Calculated properties

Randomly distributed Sc vacancies in Sc2Al intermetallic (space group P63/mmc, hexagonal) (5.9 per 100 lattice sites, or 9% of the Sc sites) was studied in GGA-PBEsol (remark: many defects may have changed form on relaxing), where its density equals 3.01 g/cc and its volume change relative to the perfect crystal with the same number of lattice sites (uncertainty at least 0.5 percentage points) equals -3.1 %.
Within HSE, a S-for-C substitution neighboring a S-for-C substitution in 4H-SiC (4H polytype, charge +1, spin 1/2, on the hexagonal site of C and the quasi-cubic site of C, about Cs symmetry, nucleus: S with 4 Si at 2.17 to 2.55 Å, part of the defect, 3.36 Å from the atom with the most spin) (remark: the isotropic part lacks core polarization) is found to have a smallest-magnitude principal value of the ³³S hyperfine tensor of 4.42 MHz, a sulfur-33 hyperfine interaction principal value of second-largest magnitude of 4.53 MHz and a largest-magnitude principal component of A(³³S) of 4.76 MHz.
an O vacancy in amorphous In-Ga-Zn oxide (In:Ga:Zn = 1:2:1) (32 sampled sites that can trap electrons, Fermi level at the conduction band minimum) was studied in HISS (remark: a learned potential made the glass; not checked against measurements), where its percentage of sites with q = +2 as the lowest-energy charge state equals 16 %.
Within r2SCAN molecular dynamics, the recoil ejection of Br from the surface of initially bare Cu(110), then modified (added Br: 8.4 per nm²) (kick along the outward normal to the Br atom, which has 5 Br-Cu bonds to the surface and lies 0.16 Å below the highest atom, 0.72 nm² cell at 0 K, one trajectory after a recoil of 3.157 eV) (remark: may be off, as the trajectory didn't conserve energy well) is found to have an instantaneous restoring force experienced by Br at time 21.55 fs of 1.24 eV/Å, an instantaneous restoring force experienced by Br at time 39.99 fs of 1.25 eV/Å, an instantaneous restoring force experienced by Br at time 65.42 fs of 1.04 eV/Å, an instantaneous restoring force experienced by Br at time 95.85 fs of 0.80 eV/Å, an instantaneous restoring force experienced by Br at time 125.35 fs of 0.59 eV/Å and an instantaneous restoring force experienced by Br at time 167.2 fs of 0.36 eV/Å.
The reaction Si-N + H2 → Si-H + H-N of one molecule with one Si-N bond in Si4O5N2 with an amorphous structure (at one 1.8 Å bond picked for a low transition state, with the attacked Si bonded to 3 N and 1 O, and the leaving N to 3 Si at angles of 88° and 129° to the bond) was studied in rev-vdW-DF2 on r2SCAN+rVV10 geometries (remark: barely checked against measurements; a learned potential made the glass; probably about 0.2 eV too low, to judge by coupled cluster on molecules), where its TS energy (relative to the isolated molecule and bare glass) equals 1.53 eV and its activation energy Ea from the lowest-energy pre-reaction state at the bond equals 1.66 eV.
Within HSE, a P-for-Si substitution neighboring a B-for-Si substitution in hafnon (HfSiO4) (charge -1, spin 1/2, about C1 symmetry, nucleus: O with 1 P at 1.68 Å and 2 Hf at 2.11 to 2.18 Å, 1.68 Å from the atom with the most spin) (remark: this charge is never the stable one) is found to have a p contribution to the site's PAW-sphere spin magnetisation of 0.123 electrons.
Within r2SCAN+rVV10, the reaction O-H* + ZrCp(NMe2)3 → O-Zr(C5H5)(NMe2)2* + HNMe2 (first ligand exchange) on amorphous InGaZnO4 with 6.9 OH per nm² (1.16 nm² cell) (remark: this method missed its lab check on barriers; a barrierless path may exist; a higher saddle may lie on the way; one patch of a glass that a learned potential made) is found to have a ΔE‡ relative to the adsorbed reactants of 1.21 eV, a transition state energy ETS referenced to the non-interacting reactants of -1.43 eV, an Ea,rev (from adsorbed products) of 0.73 eV and an overall Ea (max. rise from any state to a later state, incl. desorption) of 1.21 eV.
Within rev-vdW-DF2, the band of the symmetric N-H stretch of NH2 bonded to Si (the lower in wavenumber of 2 such; one mode per cell) at the reacting site after the step N-H* + SiMe3(NMe2) → N-SiMe3* + HNMe2 on a-Si3N4 with 4.3 NH2 sites/nm² and 4.3 NH sites/nm² (1.2 nm² cell) (remark: not checked against measurements; one small patch, and a learned potential made the glass; the product may have lower forms) is found to have an infrared intensity I⊥ (per cell, field perpendicular to the surface plane) of 0.8 km/mol.
an extra F atom in amorphous Ta50C25N25 (mean over cells) was studied in r²SCAN (remark: not checked against measurements; a site's energy may be too low, if the glass itself settled; a most stable site has a host atom moved to another place, and a lower one may have been missed; the glass itself settled at a site, which makes this unsure; a learned potential made the glass), where its zero-point vibrational energy correction to the dissolution energy at the most favourable site, with respect to F2 gas equals 0.03 eV.
Within r2SCAN+rVV10, Al_4 cluster on the clean RuAl(110) surface (unreacted with the surface) (remark: this method missed its lab check; a larger cell may hold a lower, longer shape; the slab's magnetism may be an artefact) is found to have an energy of the non-flat (heaped or upright) geometry referenced to the flat-lying geometry of 1.34 eV.
An O atom (bonded to 1 Ga and 2 Zn at 1.84 to 1.98 Å) in a-In–Ga–Zn–O with cation ratio In:Ga:Zn = 1:3:6 (defect-free, quenched sample 8) was studied in r2SCAN with semicore states (remark: such values missed their lab check; a learned potential made the glass; the sign means little, as η is near 1), where its electric quadrupole coupling constant C_Q of the O-17 nucleus equals -4.45 MHz.
Within HSE06 ΔSCF, an N atom (bonded to 4 Ga at 1.90 to 2.01 Å; 2.3 Å from the defect's centre; 6.0 Å into the GaN from the interface at the N face (000-1) of GaN) at interstitial H (charge -1; 4.6 Å into the GaN from the interface at the N face (000-1) of GaN) in a stack of slab of GaN with Si3N4-covered polar faces (remark: atoms' shifts narrowly missed their lab check; one small model of the interface) is found to have a N 1s BE shift (reference: mean line position inside defect-free GaN) of -0.66 eV.
the gas-phase abstraction reaction of SiCl4 with GeH3 to give SiCl3 and GeH3Cl was studied in ωB97X-D3(BJ), where its Ge–Cl internuclear separation for the new bond in the second-listed product equals 2.15 Å, its Mayer bond order (MBO) of the newly formed Ge–Cl bond in the second product equals 1.01 and its Hirshfeld charge on Ge in the second product equals 0.33 e.
Within RPBE//rev-vdW-DF2, CH3CHOH adsorbed on Rh(111) precovered with 9.9 F per nm² (1.01 nm² cell) (remark: the same calculation in rev-vdW-DF2 missed its lab check on clean surfaces; includes a transfer of charge that depends on the cell, and is probably overstated) is found to have an energy of formation from CH4(g), H2O(g) and H2(g) of 0.79 eV.
the reaction CH2CNH* → CH2CN* + H* on Hf/N-terminated HfN(100) was studied in rev-vdW-DF2 (remark: not checked against measurements), where its energy change of the surface reaction, each species adsorbed on its own equals -0.46 eV.
gaseous W(C2H4)(CO)5 (name: pentacarbonyl(ethylene)tungsten) was studied in binary-encounter-Bethe (BEB) theory on G0W0 levels//ωB97X-D3(BJ) (remark: not checked against measurements), where its total electron ionization cross section at 50 eV equals 24.7 Å², its total electron ionization cross section at 70 eV equals 26.7 Å², its total electron ionization cross section at 100 eV equals 26.6 Å², its total electron ionization cross section at 200 eV equals 21.9 Å², its total electron ionization cross section at 500 eV equals 13.3 Å² and its total electron ionization cross section at 1000 eV equals 8.17 Å².
Within r²SCAN, Pt at the [-111] Σ13 (431) symmetric tilt grain boundary in bcc Mo (substituting on the most open Mo site, one solute atom per 1.01 nm²) (remark: this method missed its lab check) is found to have an energy of the segregated solute minus that of the solute on a substitutional site in bulk Mo of -0.53 eV.
A Ga atom (bonded to 4 O; 3.45 Å from the defect) at an O vacancy holding one H (charge -1; as H on metal; the missing O was bonded to 3 Ga; nearest metals Ga at 1.7 Å, Ga at 1.7 Å, Ga at 2.0 Å, Ga at 3.3 Å and Ga at 3.3 Å) in glassy Ga2O3 was studied in r²SCAN (remark: not checked against measurements; a learned potential made the glass; metals trap two of the electrons; without the cell's charged background, about 0.2 eV higher per unit of positive charge; with the core hole its sign may differ), where its initial-state Ga 1s core-level binding energy shift relative to the Ga average in the defect-free film equals -0.37 eV and its defect-induced initial-state shift in the Ga 1s binding energy of the same atom equals -0.08 eV.
Within r²SCAN, the As vacancy neighboring a Be-for-Al substitution in cubic AlAs (charge 0, C3v symmetry, atom: the defect's Be, with 3 As as neighbours) is found to have an Einstein wavenumber ν̃_E in the stiffest direction with the remaining atoms held fixed of 531 cm^-1, an Einstein-oscillator wavenumber ν̃_E for one atom vibrating along its second-stiffest axis in an otherwise rigid lattice of 531 cm^-1 and a single-atom vibrational frequency in the softest direction with all other atoms frozen of 289 cm^-1.
CH3OH on the (10-15) surface of ruthenium precovered with 8.9 CO species per nm² (1.35 nm² cell) was studied in r2SCAN+rVV10//rev-vdW-DF2 (remark: the same calculation in rev-vdW-DF2 missed its lab check on clean surfaces; the search may have missed a lower arrangement of the layer), where its binding energy to the surface (negative if bound) equals -1.23 eV and its adsorption energy difference from the bare surface (positive if weaker) equals -0.03 eV.
Within LAK on r2SCAN geometries, an O atom (neighbours Ga at 1.95 Å (which has 4 O), Ga at 2.02 Å (5 O), Zn at 2.03 Å (4 O), Ga at 2.09 Å (5 O); 2.08 Å from the defect) at an O vacancy holding one H (charge -1; as H on metal; the missing O was bonded to 1 In, 1 Ga and 2 Zn; nearest metals Zn at 1.9 Å, Zn at 2.0 Å, Ga at 2.2 Å, In at 2.2 Å and Ga at 3.4 Å) in a-In–Ga–Zn–O with cation ratio In:Ga:Zn = 1:4:1 (remark: such values missed their lab check; a learned potential made the glass; metals trap two of the electrons, and in HSE06 such forms are almost never as stable as charge +1; includes a lasting rearrangement of the glass) is found to have an electric quadrupole coupling constant C_Q of the O-17 nucleus of 1.78 MHz and an EFG tensor asymmetry of 0.31.
a vacuum-separated HfO2 (110) slab containing 6 cation planes and constructed from the tetragonal structure (space group P42/nmc) (indexed on a 3.6 × 3.6 × 5.2 Å cell, with 2 NH3 taken up on each face per 26 Å² cell) was studied in HSE06 on r2SCAN+rVV10 geometries (remark: not checked against measurements; it may have no barrier to the lower form; the bare film was held to its symmetry; sensitive to the arrangement of H; only metastable), where its IE shift vs. bare film (from bulk Ev, avg. of both faces) equals -2.84 eV.
Within ωB97M-V/SMD//B3LYP-D4, the Hf(OH)3-NHHf(OH)3 + HF reaction in water (Hf–N cleavage, cluster model of an oxidized Hf nitride surface) (3 further explicit waters, etchant at 1 mol/L, a path on which the metal first binds the new group) (remark: this method missed its lab check; the change with temperature is unreliable; the metal has fewer neighbors than in many solids, so may react far more easily than its film; the metal may hold too few waters; ωB97M-V's barriers on metals are below measured ones; forms with a further bridge, which can be much lower, were left out) is found to have an activation free energy at 80 °C (largest rise from the reactants or any earlier minimum) of 66.7 kJ mol⁻¹ and a per-bond log10 TST rate (rate in s⁻¹) for 1 M etchant at T = 80 °C of 3.0.
Within r2SCAN with HSE06 band edges, Ag in an interstitial position in α-CaF2 (in the growth that favours it most, with chemical potentials relative to the elements of 0 eV for Ag) (remark: a lower state may be missing; an unsure finite-size correction; not checked against measurements) is found to have a formation energy at the VBM for charge state +2 of -3.21 eV.